Calculated properties

amorphous InGaZnO4 (cooled at 270 K/ps), O atom (bonded to 2 In and 1 Ga; to 3 In and 1 Ga without the defect; 2.55 Å from the defect) at an O vacancy holding two H (charge +2; as one H on metal and a hydroxyl; the missing O was bonded to 2 In and 1 Ga; nearest metals Ga at 1.8 Å, In at 2.4 Å, Zn at 2.9 Å, In at 3.0 Å and In at 3.7 Å) by HSE06 on r2SCAN geometries (remark: such values missed their lab check; a learned potential made the glass) → C_Q (e²qQ/h) of ¹⁷O 4.53 MHz
methylated a-SiO2 (SiOCH model) with 2.8 Si-CH3 and 1.4 OH per nm², reaction imidazole → N2C3H3* + H* (by N-H scission, opening one of the surface's Si-O bonds), 1.45 nm² of surface per supercell by rev-vdW-DF2//r2SCAN+rVV10 (remark: r2SCAN+rVV10 missed its lab check on barriers; a lower path may exist; one patch of a glass that a learned potential made; the slab may have a lower form) → activation energy E_a referenced to the adsorbed state 2.53 eV, apparent activation energy relative to the separated reactants 1.49 eV
Si(100)-(2×1):H (one H on each dimer atom) with 1.7 H per nm² replaced by Br, periodic surface cell, 1.18 nm² in area by HSE06//r2SCAN+rVV10 (remark: r2SCAN+rVV10 missed its lab check on level shifts) → shift of the vacuum level from the unmodified surface, relative to the potential deep in the slab 0.42 eV
sodium–yttrium neutral-atom pair in isolation, most stable electronic state found, E = 0 for the dissociated atoms by scalar-relativistic Hartree-Fock (remark: not checked against measurements) → two-body interaction energy at 1.8 Å separation 6.070 eV, two-body interaction energy at 2 Å separation 3.479 eV, two-body interaction energy at 2.2 Å separation 2.080 eV, two-body interaction energy at 2.4 Å separation 1.262 eV, two-body interaction energy at 2.6 Å separation 0.775 eV, two-body interaction energy at 2.8 Å separation 0.509 eV
SrNi4Sn2 (I4/mcm), r2SCAN structure by r2SCAN + SOC → Fermi velocity averaged over the Fermi surface 3.42 ×10⁵ m/s
first intermediate in the aqueous cleavage of the Ge-Si bond of Ge(OH)3-SiH3 (a cluster model of SiGe) by water, 3 further explicit waters, in pure water, associative path; at this point: adduct by B3LYP-D4/C-PCM → Ge–Si(leaving group) distance 2.398 angstrom
zinc-blende SiGe (F-43m), B–vacancy complex (BSi–VSi), an ordered alloy, charge 0, spin 1/2, about Cs symmetry, nucleus: Ge with 3 Si at 2.40 to 2.41 Å, with the most spin by PBEsol on HSE06 geometries → spin density integrated over the atom's Voronoi cell 0.276 electrons
the gas-phase reaction SnI4 + H2S → SnI3(SH) + HI by CCSD(T)//PBE0-D3(BJ) (remark: not checked against measurements; the barrier from the reactants' complex may be much higher) → ΔH‡ (298 K), one step, relative to separated reactants 103.2 kJ/mol